DFT results

hafnium zirconate (space group Pc, no. 7), F_O–Ti_Hf, polar orthorhombic phase, Hf and Zr in alternate (001) planes, charge -1, spin 1, on the O site with 2 Hf and 1 Zr at a mean 2.11 Å, about C1 symmetry, nucleus: Hf with 7 O at 2.06 to 2.29 Å, 3.5 Å from the atom with the most spin; DD-PBE0 on HSE06 geometries; net spin on the atom (in its Voronoi cell): 0.004 electrons
beta-trisilicon tetranitride, Ag_Si, charge 0, spin 3/2, about Cs symmetry, nucleus: Si with 4 N at 1.71 to 1.74 Å, 4.13 Å from the atom with the most spin, mean of 2 alike; PBEsol on HSE06 geometries; net spin on the atom (in its Voronoi cell): 0.010 electrons
c-boron nitride, Si_B–H_i, charge +1, spin 1/2, about C3v symmetry, nucleus: Si with 1 H at 1.63 Å and 4 N at 1.70 Å, part of the defect, 1.63 Å from the atom with the most spin; r2SCAN on HSE06 geometries (remark: this charge is never the stable one); net spin on the atom (in its Voronoi cell): 0.031 electrons
c-elemental silicon, Te_Si–Zn_Si, charge +1, spin 1/2, about Cs symmetry, nucleus: Si with 4 Si at 2.35 to 2.36 Å, 3.78 Å from the atom with the most spin, mean of 2 alike; DD-PBE0 on HSE06 geometries (remark: probably depends on the cell's size); net spin on the atom (in its Voronoi cell): 0.013 electrons
monoclinic zirconium(IV) oxide (space group P21/c, no. 14), Cr_Zr, charge +1, spin 1/2, about C1 symmetry, nucleus: Zr with 7 O at 2.06 to 2.31 Å, 3.33 Å from the atom with the most spin; HSE06; net spin on the atom (in its Voronoi cell): 0.003 electrons; net s spin on the atom (in its PAW sphere): 0.002 electrons; net d spin on the atom (in its PAW sphere): 0.002 electrons
quartz (silicon(IV) oxide) (space group P3221, no. 154), C_O–Cu_i, charge +2, spin 1/2, about C1 symmetry, nucleus: Si with 3 O at 1.59 to 1.60 Å and 1 C at 1.85 Å, 1.85 Å from the atom with the most spin; PBEsol on HSE06 geometries (remark: may be spin-contaminated); net spin on the atom (in its Voronoi cell): 0.014 electrons
cassiterite (tin(IV) oxide), Hg_Sn, charge +1, spin 1/2, about C2h symmetry, nucleus: Sn with 6 O at 2.03 to 2.09 Å, 2.03 Å from the atom with the most spin, mean of 2 alike; r2SCAN on HSE06 geometries; net spin on the atom (in its Voronoi cell): -0.002 electrons
cubic Y2O3 (space group Ia-3), Ca on Y's site next to F on O's site, charge -1, spin 1/2, on the Y site with 6 O at a mean 2.28 Å, about C1 symmetry, nucleus: O with 4 Y at 2.21 to 2.30 Å, 4.55 Å from the atom with the most spin; r2SCAN on HSE06 geometries; net spin on the atom (in its Voronoi cell): 0.066 electrons
carbon (space group Fd-3m, no. 227), N_C–O_C, charge 0, spin 1/2, about Cs symmetry, nucleus: C with 3 C at 1.47 to 1.49 Å, with the most spin; r2SCAN on HSE06 geometries; net spin on the atom (in its Voronoi cell): 0.652 electrons
HfO2 (space group Pca21), F on O's site next to Sc on Hf's site, charge -1, spin 1/2, on the O site with 3 Hf at a mean 2.10 Å, about C1 symmetry, nucleus: Hf with 6 O at 2.06 to 2.34 Å and 1 F at 2.32 Å, with the most spin; DD-PBE0 on HSE06 geometries (remark: this charge is never the stable one; the electron may be partly the host's own); net spin on the atom (in its Voronoi cell): 0.235 electrons
zinc-blende SiGe (space group F-43m), Cd on Si's site, an ordered alloy, charge -1, spin 1/2, about Cs symmetry, nucleus: Ge with 3 Si at 2.36 to 2.39 Å and 1 Cd at 2.52 Å, 4.14 Å from the atom with the most spin, mean of 2 alike; HSE06 (remark: sensitive to the k-mesh); net spin on the atom (in its Voronoi cell): 0.036 electrons; net s spin on the atom (in its PAW sphere): 0.002 electrons; net p spin on the atom (in its PAW sphere): 0.019 electrons; net d spin on the atom (in its PAW sphere): 0.002 electrons
ZB gallium monoarsenide, As_Ga–Ga_As, charge +1, spin 1/2, about Cs symmetry, nucleus: As with 4 Ga at 2.45 to 2.46 Å, 8.0 Å from the atom with the most spin, mean of 2 alike; PBEsol on HSE06 geometries (remark: probably depends on the cell's size; sensitive to the k-mesh); net spin on the atom (in its Voronoi cell): 0.024 electrons
alpha-germanium, V_Ge–H_i, at the measured lattice, charge 0, spin 1/2, about Cs symmetry, nucleus: Ge with 4 Ge at 2.45 to 2.48 Å, 2.48 Å from the atom with the most spin, mean of 2 alike; HSE06 (remark: probably depends on the cell's size; sensitive to the k-mesh); net spin on the atom (in its Voronoi cell): 0.045 electrons; net s spin on the atom (in its PAW sphere): 0.002 electrons; net p spin on the atom (in its PAW sphere): 0.019 electrons; net d spin on the atom (in its PAW sphere): 0.003 electrons
wurtzite aluminium nitride, C_N–Ti_Al, charge -1, spin 1/2, about Cs symmetry, nucleus: C with 3 Al at 1.89 to 1.92 Å and 1 Ti at 1.93 Å, part of the defect, 1.93 Å from the atom with the most spin; r2SCAN on HSE06 geometries; net spin on the atom (in its Voronoi cell): -0.024 electrons
zirconium(IV) silicate (space group I41/amd, no. 141), La_Zr–V_O, charge 0, spin 1/2, about Cs symmetry, nucleus: La with 7 O at 2.31 to 2.45 Å, part of the defect, 3.62 Å from the atom with the most spin; HSE06 (remark: this charge is never the stable one); net spin on the atom (in its Voronoi cell): 0.075 electrons; net s spin on the atom (in its PAW sphere): 0.003 electrons; net p spin on the atom (in its PAW sphere): 0.011 electrons; net d spin on the atom (in its PAW sphere): 0.011 electrons; net f spin on the atom (in its PAW sphere): 0.003 electrons
4H-carborundum (space group P63mc, no. 186), Ga_Si–S_C, 4H polytype, charge 0, spin 1/2, on the hexagonal site of C and the hexagonal site of Si, about C1 symmetry, nucleus: Si with 3 C at 1.83 to 1.84 Å and 1 S at 2.19 Å, with the most spin; PBEsol on HSE06 geometries (remark: may not be the lowest state of this charge; the cell is far too small for this state; sensitive to the k-mesh); net spin on the atom (in its Voronoi cell): 0.093 electrons